Calculated properties

AuNi3YB (P6/mmm) by r2SCAN => electron occupation of the 2p subshell per boron atom 2.8, centre of gravity of the occupied B 2p states with respect to the Fermi energy -4.49 eV